When CaPb4Se5 (I4/m) (temperature: 600, bands: hse06, carriers: electrons, doping: 19) is calculated with strained cells' levels (r²SCAN, without spin-orbit coupling), the electrons' deformation potential is 1.2 eV.
We ran strained cells' levels (r²SCAN, without spin-orbit coupling) on tetragonal ZnSb2 (P4_12_12, no. 92) (temperature: 600, bands: hse06, carriers: electrons, doping: 19) and found that its electrons' deformation potential is 1.5 eV.
When monoclinic ordered SnTe0.5Se0.5 (P2_1/m, no. 11) (temperature: 900, bands: hse06, carriers: electrons, doping: 19) is calculated with strained cells' levels (r²SCAN, without spin-orbit coupling), the electrons' deformation potential is 4.3 eV.
We ran strained cells' levels (r²SCAN, without spin-orbit coupling) on rhombohedral Bi6MoO12 (R-3, no. 148) (temperature: 900, bands: hse06, carriers: electrons, doping: 19) and found that its electrons' deformation potential is 0.6 eV.
We ran strained cells' levels (r²SCAN, without spin-orbit coupling) on tetragonal Zr2Ni2InBi (I-42d, no. 122) (temperature: 900, bands: hse06, carriers: electrons, doping: 19) and found that its electrons' deformation potential is 0.6 eV.
When RbMo2O4 (P1) (temperature: 900, bands: hse06, carriers: electrons, doping: 19) is calculated with strained cells' levels (r²SCAN, without spin-orbit coupling), the electrons' deformation potential is 1.4 eV.
When monoclinic CuCdAuSiTe4 (Pc, no. 7) is calculated with strained cells' levels (r²SCAN, without spin-orbit coupling), the electrons' deformation potential is 6.5 eV.
When monoclinic InSbSe (Pm, no. 6) is calculated with strained cells' levels (r²SCAN, without spin-orbit coupling), the electrons' deformation potential is 2.8 eV.
We ran strained cells' levels (r²SCAN, without spin-orbit coupling) on trigonal ordered AgIn0.5Al0.5O2 (P-3m1, no. 164) and found that its electrons' deformation potential is 5.9 eV.
When ZnGa2SiSb4 (I-42m) (temperature: 600, bands: hse06, carriers: electrons, doping: 19) is calculated with strained cells' levels (r²SCAN, without spin-orbit coupling), the electrons' deformation potential is 4.1 eV.
When orthorhombic NaAlBiSb3 (Pnma, no. 62) (temperature: 600, bands: hse06, carriers: electrons, doping: 19) is calculated with strained cells' levels (r²SCAN, without spin-orbit coupling), the electrons' deformation potential is 3.3 eV.
When sulvanite-type Cu3VTe4 (P-43m) (temperature: 300, bands: hse06, carriers: electrons, doping: 19) is calculated with strained cells' levels (r²SCAN, without spin-orbit coupling), the electrons' deformation potential is 1.2 eV.